First-principles data

Formula	Case	Functional	Remark	Barrier height measured from the adsorbed state [eV]
a-SiO2 with 4.1 OH/nm²	etch step (*O)3Si(OH) + HF(g) → (*O)3SiF + H2O(g) (HF replacing OH), one Si at the site coordinated before the step to O at 1.60, 1.63, 1.64 and 1.64 Å, 1.45 nm² simulation cell	rev-vdW-DF2//r²SCAN+rVV10	r2SCAN+rVV10 missed its lab check on barriers; one patch of a glass that a learned potential made; one site of one small amorphous model; the surface is metastable, as it has a lower form	1.24